Computed values

Compound & Space group & Case & Theory & Remark & Result \\
\hline
monoclinic S4Se2SnW2 & No. 8 & sheet, 2L & HSE06@PBE & doubtful & valence band maximum below the vacuum level 5.67 eV \\
tetragonal AgAl2CuSe4 & No. 121 & (100)-oriented surface, 14.0 Å slab & HSE06 & - & theoretical lowest direct bandgap 1.556 eV \\
Zr4GeC2As & - & (11-20) film, about 8 Å thick, with Ti for the outermost Zr & r2SCAN & - & net spin moment 0.09 μB/atom \\
rhombohedral CuS8Sc4Y & No. 160 & P_S center (next to 1 Cu and 3 Sc), 1/16 substitution & WC & doubtful: it includes the strain energy of another functional's geometry & substitution energy 2.85 eV \\
CoNiW2P4 & P-3m1 & neutral W vacancy, 32-atom cell, from the pure elements & revTPSS & doubtful: it includes the strain energy of another functional's geometry & defect formation enthalpy ΔH_f 2.84 eV \\
monoclinic ordered Al0.125In0.625Ga0.25Te0.5Se0.5 & No. 6 & - & HSE06+D3 & - & average distance from In to its 4 nearest neighbors 2.761 angstrom; average distance from Al to its 4 nearest neighbors 2.495 angstrom \\
triclinic C6Hf4Nb3W & No. 1 & - & r2SCAN & - & average distance from Nb to its 4 nearest neighbors 2.186 angstrom \\
tetragonal MoNb14Ta & No. 123 & neutral N_i center, 32-atom supercell, referenced to the pure elements & r2SCAN+SOC & doubtful: it includes the strain energy of another functional's geometry & defect formation enthalpy ΔH_f -2.83 eV \\